TaMo$_{3}$Se$_{8}$ (tantalum molybdenum selenide), neutral selenium vacancy (site 2 of 4) in a sheet, supercell size: 36 atoms, reference: pure elements by GGA-PBEsol => formation energy 2.90 eV
orthorhombic AlBN$_{2}$ in Amm2 by rVV10 => volume 11.1 Å³/atom
orthorhombic Ge$_{7}$Si$_{3}$ in Imm2 by GGA-PBEsol => lattice constant a 3.968 Å, lattice constant b 19.81 Å, lattice constant c 5.603 Å, density 4.468 g/cm³, mean distance to the nearest neighbour 2.403 Å, mean distance from Si to its 4 nearest neighbours 2.395 Å
rhombohedral GaAl$_{3}$Sb$_{4}$ (gallium aluminum antimonide) in R3m by r²SCAN => theoretical widest gap near the Fermi level 0.948 eV, theoretical gap between filled and empty levels 0.948 eV
ZnMgSeTe in P3m1, neutral Mg-on-Zn antisite, 36-atom cell by GGA-PBE => mean outward shift of the defect site's first shell of neighbours 0.085 Å, largest shift of a host atom 0.094 Å
monoclinic Ga$_{4}$AsPSb$_{2}$ in Pm by PW91 => energy of mixing from Ga2AsSb and Ga2PSb in the Pmc21 structure 2.224 meV/atom
elpasolite Na$_{2}$LiAlH$_{6}$, lead at the lithium position, substituted fraction x = 1/4 by mBJ (remark: doubtful) => net spin moment of the cell 0.407 μB, largest spin moment on one atom 0.130 μB
Si3C2Ge in C2221, (110) surface, 4.5 Å film by GGA-PBE (remark: doubtful: the gap is so narrow that the bands may be crossed or inverted) => theoretical band gap 0.03 eV
orthorhombic Ta$_{2}$NbC$_{3}$ (tantalum niobium carbide) in Immm, (010) surface, film thickness 4.5 Å by LDA => density of states within about 0.2 eV of the Fermi level 0.379 states/eV per atom
Hg3Li in P63/mmc, (0001) surface, 7.2 Å film by GGA-PBE => work function 3.84 eV
rhombohedral PbSnI$_{6}$ (lead tin iodide) in R3, 2D form, 1 ML by rev-vdW-DF2 => cleavage energy 0.23 J/m2
tetragonal WGeSi in I4mm, (100) surface, film thickness 4.9 Å by GGA-PBE => mean distance to the nearest neighbour 2.525 Å, distance between the film's outermost nuclei 3.634 Å, shortest distance between two atoms 2.421 Å
Bi5SbSeTe5 in P3m1, neutral Te vacancy (site 1 of 5), 36-atom cell, from the pure elements by PBEsol+D3 (remark: doubtful: it includes the strain energy of another functional's geometry) => formation energy 1.86 eV
CuAu-I-type NiMn by GGA-PBE => density of states within about 0.4 eV of the Fermi level 0.691 states/eV per atom, spin polarisation near the Fermi level -42.10 %, largest spin moment on one atom 3.536 μB, Drude plasma energy (mean over directions) 5.449 eV, Drude plasma energy (in the basal plane) 5.016 eV, Drude plasma energy (along c) 6.226 eV
tetragonal Fe$_{2}$SSe in P4mm by LDA => density of states within about 0.2 eV of the Fermi level 0.646 states/eV per atom, mean Fermi velocity 2.784 10⁵ m/s
rhombohedral GeSiCSn in R3m, neutral silicon vacancy, -2% biaxial strain in the (0001) plane of the ordered structure, 28-atom supercell, referenced to the pure elements by PET-MAD-S 1.6 (machine-learned potential) => formation energy 2.49 eV
monoclinic intermetallic PtCu$_{5}$ in C2/m, (100) surface, film thickness 10.5 Å by AM05 (remark: doubtful: it includes the strain energy of another functional's geometry) => surface energy 2.05 J/m2
CsCl-type LaZn, (110) surface, film thickness 13.3 Å by GGA-PBE => surface energy 0.77 J/m2
monoclinic In$_{3}$GaSe$_{4}$ (indium gallium selenide) in P2$_{1}$/m by PBEsol+D3 => theoretical band gap 0.31 eV
Co3Pt3Ni2 in R3m by r²SCAN (remark: doubtful: it includes the strain energy of another functional's geometry) => formation energy 0.01 eV/atom
FeB, (001) film, about 8 Å thick, with Mn for the outermost Fe by GGA-PBE => work function 4.65 eV
cassiterite (SnO$_{2}$), fluorine at the oxygen position, 25% F-doped, under +3% (001) epitaxial strain by GGA-PBE => lattice constant a 4.965 Å, lattice constant c 3.401 Å, mean distance from the doped site to its 3 nearest neighbours 2.269 Å, change in volume per atom 6.664 %
IrCu5 in C2/m, (100) surface, 12.5 Å film by r²SCAN => density of states within about 0.2 eV of the Fermi level 0.531 states/eV per atom
trigonal In$_{9}$Ga$_{3}$Se$_{9}$TeS$_{2}$ in P31m by MACE-MPA-0+D3(BJ) (machine-learned potential) => volume 28.6 Å³/atom